Calculated properties

Be3ZnSTeSe2 (Cm) by MACE-MPA-0+D3(BJ) (machine-learned potential) => incompressibility 81 GPa
MgSiO3 (C2/m) by SevenNet-0 (machine-learned potential) => incompressibility 106 GPa; vs measured: MgSiO3 (orthorhombic perovskite, Pnma): bulk modulus = 254 GPa
InGa3PBi3 (R3m) by PET-OMAD-S (machine-learned potential) => incompressibility 45 GPa
Cd3PbSe4 (Pm-3m) by PBE => incompressibility 55 GPa
Mg2Zn2SnGe3O12 (R3) by rigid-ion Morse (force field) => incompressibility 177 GPa
HfZrGe2O8 (I-4) by PBE => incompressibility 206 GPa
Na2BiSbSe4 (Imma) by MACE-MPA-0 (machine-learned potential) => incompressibility 35 GPa
Cd2As3P (C2) by PET-OMAD-S (machine-learned potential) => incompressibility 43 GPa
ScHf2ZrN (Cmcm) by PET-OMat-S (machine-learned potential) => incompressibility 109 GPa
hexagonal GaN by MACE-MPA-0 (machine-learned potential) => incompressibility 155 GPa; vs measured: bulk modulus = 187 GPa (wurtzite, bulk material, high-pressure X-ray diffraction)
Li2NbBiO6 (R3) by r2SCAN+rVV10 => incompressibility 79 GPa
AlB3P4 (P-43m) by GFN1-xTB (tight binding) => incompressibility 124 GPa
Ta2MoCo (Fm-3m) by MACE-MPA-0 (machine-learned potential) => incompressibility 243 GPa
MnFeNi2 (Pmmm) by MEAM (force field) => incompressibility 173 GPa
Ni3Bi4 (C2/m) by SevenNet-l3i5 (machine-learned potential) => incompressibility 81 GPa
SnSiGe2 (P-4m2) by GFN1-xTB (tight binding) => incompressibility 72 GPa